DFT results

Crystal  Case  Theory  Remark  Substrate workfunction (WF) before SAM deposition [eV]
bare Cu(111) surface  ordered monolayer of the sulfonic acid C12H26O3S (R-SO3H → RSO3* + ½ H2, R = dodecyl), 5.21 molecules/nm², 2 per cell  optB88-vdW on rev-vdW-DF2 geometries  not checked against measurements; noisy by about 0.05 eV  5.09